- Li2TaNbRu2Ge2 (space group P-4m2, no. 115): DFT (r2SCAN) distance to the next valence band 0.01 eV
- Ca3CoNb2O9 (space group P21/c, no. 14): hybrid DFT (HSE06) calculated band gap 3.68 eV
- PtVO4 (space group I41md, no. 109): DFT (r2SCAN) electrons per atom (filled shells, Pt 5d) 7.5, band centre from the valence band top (filled shells, Pt 5d) -4.37 eV, electrons per atom (filled shells, V 3d) 3.0, band centre from the valence band top (filled shells, V 3d) -3.21 eV, electrons per atom (filled shells, O 2p) 4.9, band centre from the valence band top (filled shells, O 2p) -4.37 eV
- LaAgSnTe3 (space group Cmcm): hybrid DFT (HSE06) calculated band gap 0.94 eV
- LiLa2Pt4Ge3 (space group P-4m2, no. 115): DFT (r2SCAN) mean Bader basin volume (Li) 3.2 Å³, mean Bader basin volume (La) 21.2 Å³, mean Bader basin volume (Pt) 24.6 Å³, mean Bader basin volume (Ge) 15.9 Å³
- Ca3SiO4Br2 (space group P-1): DFT (r2SCAN) electron mass (at 6° from a) 0.37 m_e, electron mass (at 6° from the normal to the ab plane) 0.43 m_e, electron mass (along b) 0.47 m_e
- Mg3Ag2Bi (space group P4/mmm): DFT (r2SCAN) volume 21.0 Å³/atom
- YCo3Si7 (space group R-3c): DFT (r2SCAN) states at the Fermi level 0.17 per eV per atom